First-principles data

We ran ωB97X-D3(BJ) on gaseous RhCp(CO)(PMe3)⁺ (doublet, cation of: carbonyl(cyclopentadienyl)(trimethylphosphine)rhodium) and found that its Hirshfeld atomic charge of Rh is 0.30 e, its Hirshfeld fragment charge of Cp is 0.20 e, its net Hirshfeld charge on coordinated CO is 0.05 e, its Hirshfeld charge on the trimethylphosphine ligand is 0.45 e, its Hirshfeld ρ_s(Rh) is 0.62 and its Hirshfeld spin population ρ_s(Cp) is 0.27. We ran BEEF-vdW on rescaled rev-vdW-DF2 geometries on inward migration of atomic nitrogen at the (0001) surface of ruthenium (3 N adatoms per cell (5.2 per nm²), the least tightly bound one going from its lowest-energy absorbed state up to 2.15 Å deep to the lowest-energy one 2.15–4.3 Å deep, the rest staying on the surface) (remark: not checked against measurements) and found that its overall energy barrier without zero-point correction is 1.63 eV.